{"formula": "Y2Se2Te", "sg": "Immm", "case": "substitutional Sb on the Te site (SbTe), 1 in 7", "xc": "r2SCAN+D3(BJ)-ATM", "net spin moment of the cell [μB]": 1, "largest spin moment on one atom [μB]": 0.495}
{"formula": "In9Rh2", "sg": "P2_1/c", "xc": "GGA-PBEsol", "volume [Å³/atom]": 21.4}
{"formula": "AgRbO2", "sg": "Pmmm", "case": "substitutional F on the O site (FO), 1 in 16", "xc": "HSE", "lattice constant a [Å]": 3.054, "lattice constant b [Å]": 3.862, "lattice constant c [Å]": 6.049, "mean distance from the doped site to its 2 nearest neighbours [Å]": 2.201, "change in volume per atom [%]": 0.981}
{"formula": "InP", "case": "substitutional Ir on the In site (IrIn), 1 in 16", "xc": "DD-RSH-CAM", "largest spin moment on one atom [μB]": 0.907}
{"formula": "Mg2Zn4SeTe5", "sg": "P3m1", "case": "neutral Zn-on-Te antisite (site 5 of 5), 36-atom cell", "xc": "GGA-PBEsol", "remark": "doubtful: the moment doesn't fit the electron count, so bands are partly filled on this k-mesh", "theoretical widest gap near the Fermi level [eV]": 0.520, "theoretical gap between filled and empty levels [eV]": 0.000}
{"formula": "IrNi6Cu", "sg": "P4/mmm", "case": "Zn substituting for Ir, 1 in 4", "xc": "PBEsol+DMFT", "largest lasting moment of a d shell in the paramagnet [μB]": 0.315, "largest instantaneous moment of a d shell [μB]": 1.042}
{"formula": "(100)-oriented AuAsO4 surface", "sg": "I-4", "case": "12.1 Å film", "xc": "GGA-PBEsol", "ionization energy [eV]": 7.83}
{"formula": "Sc4WRu5", "sg": "P4/mmm", "xc": "optB88-vdW", "density of states within about 0.2 eV of the Fermi level [states/eV per atom]": 0.570}
{"formula": "Ni3RhY4", "sg": "Pmm2", "case": "substitutional Pt on the Ni site (PtNi) (site 1 of 3), 1 in 12", "xc": "r²SCAN", "lattice constant a [Å]": 3.839, "lattice constant b [Å]": 4.087, "lattice constant c [Å]": 10.47, "mean distance from the doped site to its 2 nearest neighbours [Å]": 2.627, "change in volume per atom [%]": 0.686}
{"formula": "PtSbSe", "sg": "Pmn2_1", "xc": "MACE-MPA-0 (machine-learned potential)", "lowest optical phonon at the zone centre (negative if imaginary) [cm⁻¹]": 56.14}
{"formula": "4H-AgI", "case": "free-standing 2D crystal, 1 layer", "xc": "r²SCAN", "electron affinity [eV]": 3.42}
{"formula": "(11-20)-oriented Cu4Pt3 surface", "sg": "R3m", "case": "6.7 Å film", "xc": "HISS", "work function [eV]": 4.65}
{"formula": "SnVNb14", "sg": "P4/mmm", "case": "substitutional Ta on the Nb site (Ta_Nb) (site 3 of 5), 1 in 28", "xc": "HSE", "remark": "doubtful: it includes the strain energy of another functional's geometry", "substitution energy [eV]": 0.06}
{"formula": "Zn2HgSSe2", "sg": "I-4m2", "xc": "N12-SX", "theoretical smallest direct gap [eV]": 1.414}
{"formula": "ZnNiPtTi", "sg": "I-4m2", "case": "neutral Pt vacancy defect (VPt), 32-atom cell, from the pure elements", "xc": "r2SCAN+SOC", "defect formation energy [eV]": 3.03}
{"formula": "Cd2GeAs4", "sg": "Pnma", "case": "Li substituting for As (4-fold site), 1 in 16", "xc": "MACE-MPA-0 (machine-learned potential)", "substitution energy [eV]": 0.40}
{"formula": "Cu4CdHgSi2O8", "sg": "Pm", "xc": "r²SCAN", "energy of mixing from Cu2HgSiO4 and Cu2CdSiO4 in the Pmn21 structure [meV/atom]": -2.242}
{"formula": "(110)-oriented ZnAu2Y3 surface", "sg": "P4/mmm", "case": "10.1 Å film", "xc": "r2SCAN+SOC", "work function [eV]": 3.45}
{"formula": "CuGdS2", "sg": "P2_1/c", "xc": "r²SCAN", "theoretical band gap [eV]": 1.33}
{"formula": "Al4CO4", "sg": "Cmc21", "case": "P substituting for O (site 2 of 3), 1 in 16", "xc": "r2SCAN+D3(BJ)-ATM", "remark": "doubtful", "net spin moment of the cell [μB]": 0.500, "largest spin moment on one atom [μB]": 0.178}
{"formula": "MoW3S3Se5", "sg": "P3m1", "case": "neutral Se vacancy defect (VSe) (site 5 of 5), 36-atom cell, from the pure elements", "xc": "SevenNet-l3i5+D3(BJ) (machine-learned potential)", "defect formation energy [eV]": 2.47}
{"formula": "ordered Ge2.5Si1.5C3", "sg": "Cm", "case": "substitutional Bi on the Ge site (BiGe) (site 4 of 5), 1 in 15", "xc": "HSE", "density of states within about 0.4 eV of the Fermi level [states/eV per atom]": 0.125}
{"formula": "Hg2NiTeO6", "sg": "R-3", "case": "neutral Te-on-Hg antisite, 40-atom cell", "xc": "B3LYP", "remark": "not the ground state", "theoretical gap between filled and empty levels [eV]": 1.508, "net spin moment of the cell [μB]": 8, "largest spin moment on one atom [μB]": 1.728}
{"formula": "Ir3Cr", "sg": "Pm-3m", "case": "substitutional Nb on the Cr site (NbCr), 1 in 8", "xc": "r2SCAN+rVV10", "substitution energy [eV]": -1.26}
{"formula": "Zr4FeCo3", "sg": "I4/mmm", "xc": "GGA-PBEsol", "remark": "doubtful: it relaxed to a cell whose proportions differ from the given one's by over 8%", "density of states within about 0.4 eV of the Fermi level [states/eV per atom]": 0.901, "spin polarisation near the Fermi level [%]": 8.61, "largest spin moment on one atom [μB]": 0.947}
{"formula": "(001)-oriented TaBa2N3 surface", "sg": "C2/c", "case": "6.6 Å film", "xc": "r²SCAN", "theoretical band gap [eV]": 2.10}
{"formula": "GaCuPdO4", "sg": "Imma", "xc": "r²SCAN", "lattice constant a [Å]": 5.896, "lattice constant b [Å]": 6.053, "lattice constant c [Å]": 8.456}
{"formula": "MnFe3Co", "sg": "Cm", "case": "(010) surface, 5.9 Å film", "xc": "HSE", "remark": "doubtful: it includes the strain energy of another functional's geometry", "surface energy [J/m2]": 2.12}
{"formula": "Mo6S7Br", "sg": "P1", "case": "middle pair", "xc": "DFT-LDA", "remark": "doubtful: it includes the strain energy of another functional's geometry", "interaction energy of the pair (negative for attraction) [eV]": 0.973}
{"formula": "Ta2Pd", "sg": "P4/nmm", "case": "neutral B interstitial, 24-atom cell, Ta-rich", "xc": "GGA-PBEsol", "defect formation energy [eV]": 0.35}
{"formula": "Ta16Cu2Au2Al3Ga", "sg": "I422", "xc": "r²SCAN", "volume [Å³/atom]": 17.0}
{"formula": "Nb5Si3", "sg": "P63/mcm", "case": "W substituting for Si, 1 in 12", "xc": "TASK", "density of states within about 0.4 eV of the Fermi level [states/eV per atom]": 0.569}